DFT results

We ran r2SCAN meta-GGA on Ca2GeS3 [C2/c] and found that its harmonic mean of the directional hole effective masses is 0.791 m_e and its median photon energy of the optical transitions is 5.156 eV.